DFT results

Crystal	Symmetry	System	Method	Result
dinickel silicide	Pnma	vacancy-mediated cadmium diffusion, substitutional on the Ni site, paired with a Ni vacancy, b < a < c setting	r²SCAN	q<sub>Bader</sub>(Cd) at the transition state 0.27 e; m_Cd at the TS 0 μ_B; saddle-point relaxation volume 11.4 Å^3; shortest Cd–Ni separation in the transition-state geometry 2.47 Å; shortest Cd–Si separation in the transition-state geometry 2.60 Å
IrAl	Pm-3m	Cd migration by the vacancy mechanism, on Al's site, paired with a vacancy of Al	r²SCAN	Q<sub>Bader</sub>(Cd), lowest-energy state 0.52 e; Cd magnetic moment in the lowest-energy configuration 0 μ_B; ground-state relaxation volume -1.1 Å^3; minimum Cd-Ir distance in the ground state 2.67 Å; minimum Cd-Al distance in the ground state 2.97 Å
niobium carbide	Fm-3m	cadmium at the niobium position	r²SCAN	Cd Bader charge 0.97 e; atomic magnetic moment of cadmium 0 μ_B; relaxation volume ΔV<sub>rel</sub> 4.1 Å^3; closest Cd-C contact 2.34 Å
zinc blende cadmium telluride	-	complex formed by arsenic at the tellurium position and phosphorus at the tellurium position, charge +2, atom: Cd with 1 P at 2.50 Å and 2 Te at 2.78 to 2.79 Å, 2.5 Å from the defect	r²SCAN	net Bader charge on Cd in the ground state 0.58 e; Δq<sub>Bader</sub>(Cd) relative to the pristine bulk -0.02 e